Crystal  Space group  Method  Result
BaPdSnBi  Cmcm  r2SCAN+rVV10  colour CIELAB (L*) 77; colour CIELAB (a*) 0.00; colour CIELAB (b*) 9; colour CIELAB (C*) 9
Y$_2$PtGa$_2$  C2/m  r2SCAN  permittivity at 633 nm (ε1) -4.2; permittivity at 633 nm (ε2) 15
ordered Mg$_{0.5}$Zn$_{0.5}$Zr$_3$  P4/mmm  r2SCAN  volume 21.5 Å³ per atom
rock-salt EuTe  Fm-3m  r2SCAN+rVV10  states at the Fermi level per eV per atom of its element (Eu 5d) 0.041; states at the Fermi level per eV per atom of its element (Eu 4f) 0.33; states at the Fermi level per eV per atom of its element (Te 5s) 0.00; states at the Fermi level per eV per atom of its element (Te 5p) 0.028
ScHfRhGa  P4mm  r2SCAN  elastic constant (C11) 161 GPa; elastic constant (C12) 118 GPa; elastic constant (C13) 88.7 GPa; elastic constant (C33) 158 GPa; elastic constant (C44) 55.2 GPa; elastic constant (C66) 57.8 GPa
KNaZnTe$_2$  C2/c  r2SCAN+rVV10  hole mass (along b) 0.66 m_e; hole mass (along [10−1]) 1.2 m_e; hole mass (at 19° from [101]) 1.9 m_e
LaMnInTe$_3$  Cmcm  r2SCAN+rVV10  mean electron mass 1.80 electron masses
Ti$_3$SBr$_4$Cl$_3$  P3  HSE06  sizes of the largest moments within atomic spheres (Ti) 0.81 μB